DFT results

PET-MAD-S 1.6 (machine-learned potential) gives Hf1 Ru3 Sc2 Si3 (Amm2, No. 38) an incompressibility of 163 GPa. GGA-PBEsol predicts that Ga5 N1 P4 (R3m, No. 160) has an incompressibility of 92 GPa. PET-OMat-S (machine-learned potential) gives Ga1 I4 Na1 Rb2 (P2/m, No. 10) an incompressibility of 12 GPa. GGA-PBEsol gives Pb2 S3 Sr1 (Immm, No. 71) an incompressibility of 58 GPa. GGA-PBEsol predicts that LiScSe2 (P-3m1) has an incompressibility of 49 GPa. MACE-MPA-0 (machine-learned potential) gives Al5 Cu1 O8 (F-43m, No. 216) an incompressibility of 210 GPa. GGA-PBEsol predicts that LiAgP2 (C2/m) has an incompressibility of 40 GPa. GGA-PBEsol predicts that Mo1 Si2 V1 (Pmm2, No. 25) has an incompressibility of 195 GPa. GGA-PBEsol predicts that Co2 Fe1 In4 (I4/mmm, No. 139) (remark: doubtful) has an incompressibility of 112 GPa. GGA-PBEsol predicts that As2 Mg3 P1 Rb1 Zn1 (Pmm2, No. 25) has an incompressibility of 31 GPa. GGA-PBEsol gives Mg3BN3 (P4/mmm) (at 5 GPa) an incompressibility of 138 GPa. PET-MAD-S 1.6 (machine-learned potential) predicts that GaAl6As5P2 (R3m) has an incompressibility of 71 GPa. PET-OMat-S (machine-learned potential) gives Cs3 La1 S6 Y2 (Cm, No. 8) an incompressibility of 38 GPa. SevenNet-0 (machine-learned potential) predicts that Mo1 Ni2 Pt1 (I-4m2, No. 119) (remark: doubtful: it relaxed to a cell whose proportions differ from the given one's by over 8%) has an incompressibility of 212 GPa. r²SCAN predicts that Al4 Ba1 O8 Sr1 (P1, No. 1) has an incompressibility of 85 GPa. GGA-PBEsol gives B2 Mg1 S1 Se3 (Cm, No. 8) an incompressibility of 36 GPa. PET-OMAD-S (machine-learned potential) gives Al5 N6 Sc1 (P31m, No. 157) an incompressibility of 186 GPa. MACE-MPA-0 (machine-learned potential) predicts that GaAlBN3 (Imm2) has an incompressibility of 211 GPa. SevenNet-0 (machine-learned potential) predicts that Ni4 Pd1 Sc1 (F-43m, No. 216) has an incompressibility of 186 GPa. N12 gives Al1 Si1 Ti2 (P4/mmm, No. 123) an incompressibility of 133 GPa. PET-OMat-S (machine-learned potential) predicts that C4 Hf2 Mo1 Zr1 (Pmmm, No. 47) has an incompressibility of 249 GPa. PET-OMat-S (machine-learned potential) predicts that La2InN (P63/mmc) has an incompressibility of 55 GPa. SevenNet-l3i5 (machine-learned potential) predicts that barium aluminum tantalate (Fm-3m, No. 225) has an incompressibility of 164 GPa. rVV10 predicts that Hf2WSe4Te2 (P3m1) has an incompressibility of 35 GPa.